First-principles data

1. ordered Ta₅Mo₀.₅W₀.₅ in P1̄, triclinic: r2SCAN-L (remark: doubtful: it includes the strain energy of another functional's geometry) mixing energy relative to Ta₅Mo and Ta₅W in the C2/m structure 0.142 meV per atom